Ba4ZnAl (space group P4/mmm), neutral Al-on-Zn antisite, 24-atom cell by GGA-PBEsol => average DOS within approximately ±0.4 eV of the Fermi level 0.920 states/eV per atom
CaZnSn (space group No. 216), V$_{Sn}$[0], 24-atom cell by HSE => average DOS within approximately ±0.4 eV of the Fermi level 0.152 states/eV per atom